r2SCAN+U predicts that cryolite-type Na3CrF6 has a Nv at room temperature of 1.3e+21 cm^-3, a VB1–VB2 splitting in the spin channel of the VBM of 0.00 eV and an energy separation between the spin-up and spin-down valence-band maxima of 2.37 eV.

r2SCAN+U gives NaInUCl6 [P-31c] a Nv at room temperature of 2.1e+19 cm^-3, a VB1–VB2 splitting in the spin channel of the VBM of 0.00 eV and an energy separation between the spin-up and spin-down valence-band maxima of 0.30 eV.

r²SCAN predicts that NaCa2PuO6 [P2_1/c] has a Nv at room temperature of 2.9e+20 cm^-3, a VB1–VB2 splitting in the spin channel of the VBM of 0.01 eV and an energy separation between the spin-up and spin-down valence-band maxima of 0.07 eV.

r²SCAN predicts that Na2CmF6 [P-3] has a Nv at room temperature of 4e+20 cm^-3, a VB1–VB2 splitting in the spin channel of the VBM of 0.00 eV and an energy separation between the spin-up and spin-down valence-band maxima of 0.73 eV.

r2SCAN+rVV10 predicts that EuCd2I6 [R-3m] has a Nv at room temperature of 3.7e+20 cm^-3, a VB1–VB2 splitting in the spin channel of the VBM of 0.00 eV and an energy separation between the spin-up and spin-down valence-band maxima of 2.51 eV.

r2SCAN+U gives TlCdMoF7 [Cmcm] a Nv at room temperature of 6.4e+20 cm^-3, a VB1–VB2 splitting in the spin channel of the VBM of 0.00 eV and an energy separation between the spin-up and spin-down valence-band maxima of 1.58 eV.

r2SCAN+U+rVV10 gives Tl3CrBr6 [P2_1/c] a Nv at room temperature of 4e+19 cm^-3, a VB1–VB2 splitting in the spin channel of the VBM of 0.00 eV and an energy separation between the spin-up and spin-down valence-band maxima of 0.02 eV.

r2SCAN+U predicts that MnWF6 [R-3] has a Nv at room temperature of 7e+20 cm^-3, a VB1–VB2 splitting in the spin channel of the VBM of 0.00 eV and an energy separation between the spin-up and spin-down valence-band maxima of 0.77 eV.

r2SCAN+U predicts that Li4Co3OF11 [P1] has a Nv at room temperature of 9e+20 cm^-3, a VB1–VB2 splitting in the spin channel of the VBM of 0.16 eV and an energy separation between the spin-up and spin-down valence-band maxima of 0.08 eV.

r2SCAN+U gives Li4Nb3V3Sb2O16 [Cm] a Nv at room temperature of 1.1e+21 cm^-3, a VB1–VB2 splitting in the spin channel of the VBM of 0.18 eV and an energy separation between the spin-up and spin-down valence-band maxima of 0.01 eV.

r2SCAN+U+rVV10 predicts that RbTlV2Cl8 [R-3] has a Nv at room temperature of 4.4e+20 cm^-3, a VB1–VB2 splitting in the spin channel of the VBM of 0.01 eV and an energy separation between the spin-up and spin-down valence-band maxima of 1.31 eV.

r2SCAN+U+rVV10 gives AgVCl5 [C2/c] a Nv at room temperature of 1.5e+20 cm^-3, a VB1–VB2 splitting in the spin channel of the VBM of 0.13 eV and an energy separation between the spin-up and spin-down valence-band maxima of 0.04 eV.

r2SCAN+rVV10 gives Pa3TeBr7 [P3m1] a Nv at room temperature of 9.5e+20 cm^-3, a VB1–VB2 splitting in the spin channel of the VBM of 0.00 eV and an energy separation between the spin-up and spin-down valence-band maxima of 1.69 eV.

r2SCAN+U gives TiVF6 [Fm-3m] a Nv at room temperature of 2.4e+21 cm^-3 and a VB1–VB2 splitting in the spin channel of the VBM of 0.00 eV.

r2SCAN+U gives AlCrNbO6 [P42nm] a Nv at room temperature of 6.3e+19 cm^-3, a VB1–VB2 splitting in the spin channel of the VBM of 0.00 eV and an energy separation between the spin-up and spin-down valence-band maxima of 0.18 eV.

r2SCAN+U gives Mn2(SO4)3 [C2/c] a Nv at room temperature of 3.8e+20 cm^-3, a VB1–VB2 splitting in the spin channel of the VBM of 0.00 eV and an energy separation between the spin-up and spin-down valence-band maxima of 0.21 eV.

r²SCAN predicts that La3GdN4 [P1] has a Nv at room temperature of 2.5e+19 cm^-3, a VB1–VB2 splitting in the spin channel of the VBM of 0.03 eV and an energy separation between the spin-up and spin-down valence-band maxima of 0.02 eV.

r2SCAN+U predicts that Na3CoIn3O8 [R-3m] has a Nv at room temperature of 3.1e+20 cm^-3, a VB1–VB2 splitting in the spin channel of the VBM of 0.00 eV and an energy separation between the spin-up and spin-down valence-band maxima of 0.11 eV.

r2SCAN+U predicts that Y2VO5 [C2/c] has a Nv at room temperature of 3.8e+20 cm^-3, a VB1–VB2 splitting in the spin channel of the VBM of 0.00 eV and an energy separation between the spin-up and spin-down valence-band maxima of 2.53 eV.

r2SCAN+U+rVV10 gives Na6TiI8 [R-3m] a Nv at room temperature of 5.3e+20 cm^-3, a VB1–VB2 splitting in the spin channel of the VBM of 0.00 eV and an energy separation between the spin-up and spin-down valence-band maxima of 1.35 eV.

r2SCAN+rVV10 predicts that KNaTaCl6 [P-31c] has a Nv at room temperature of 1.5e+20 cm^-3 and a VB1–VB2 splitting in the spin channel of the VBM of 0.00 eV.

r²SCAN predicts that SrNpVO6 [P312] has a Nv at room temperature of 5.2e+19 cm^-3, a VB1–VB2 splitting in the spin channel of the VBM of 1.04 eV and an energy separation between the spin-up and spin-down valence-band maxima of 1.95 eV.

r²SCAN predicts that TlVPS5 [C2/m] has a Nv at room temperature of 7e+19 cm^-3, a VB1–VB2 splitting in the spin channel of the VBM of 0.58 eV and an energy separation between the spin-up and spin-down valence-band maxima of 0.72 eV.

r2SCAN+U+rVV10 predicts that MnIn5Br8 [R3m] has a Nv at room temperature of 4.3e+20 cm^-3, a VB1–VB2 splitting in the spin channel of the VBM of 0.29 eV and an energy separation between the spin-up and spin-down valence-band maxima of 0.19 eV.

r²SCAN predicts that BaCuCr2O8 [P-1] has a Nv at room temperature of 2e+20 cm^-3, a VB1–VB2 splitting in the spin channel of the VBM of 0.86 eV and an energy separation between the spin-up and spin-down valence-band maxima of 0.41 eV.

r²SCAN gives RbV5S8 [Cm] a Nv at room temperature of 3.2e+19 cm^-3, a VB1–VB2 splitting in the spin channel of the VBM of 0.34 eV and an energy separation between the spin-up and spin-down valence-band maxima of 0.13 eV.

r2SCAN+rVV10 gives CsRb2CuCl5 [Ibam] a Nv at room temperature of 1.4e+20 cm^-3, a VB1–VB2 splitting in the spin channel of the VBM of 0.00 eV and an energy separation between the spin-up and spin-down valence-band maxima of 0.17 eV.

r2SCAN+U predicts that YMnFeO5 [Pbam] has a Nv at room temperature of 2.6e+19 cm^-3, a VB1–VB2 splitting in the spin channel of the VBM of 0.15 eV and an energy separation between the spin-up and spin-down valence-band maxima of 0.81 eV.

r²SCAN gives Ba3Gd(BO3)3 [R-3] a Nv at room temperature of 7.6e+20 cm^-3, a VB1–VB2 splitting in the spin channel of the VBM of 0.00 eV and an energy separation between the spin-up and spin-down valence-band maxima of 0.06 eV.

r2SCAN+rVV10 predicts that RbAgPuCl6 [P-31c] has a Nv at room temperature of 6.6e+20 cm^-3, a VB1–VB2 splitting in the spin channel of the VBM of 0.00 eV and an energy separation between the spin-up and spin-down valence-band maxima of 0.11 eV.

r2SCAN+U predicts that Rb2LiVF6 [Fm-3m] has a Nv at room temperature of 1.4e+21 cm^-3 and a VB1–VB2 splitting in the spin channel of the VBM of 0.00 eV.

r2SCAN+U gives Ba2LaWO6 [P2_1/c] a Nv at room temperature of 3.6e+20 cm^-3, a VB1–VB2 splitting in the spin channel of the VBM of 0.00 eV and an energy separation between the spin-up and spin-down valence-band maxima of 2.40 eV.